First-principles data

* Σ5 (310)[001] symmetric tilt coincidence-site-lattice boundary in CsCl-type NiAl with Ru occupying the Ni site, one solute atom per 0.78 nm²: RPBE (remark: not checked against measurements) energy change on moving the solute from a substitutional site in bulk NiAl to the most stable segregation site -0.30 eV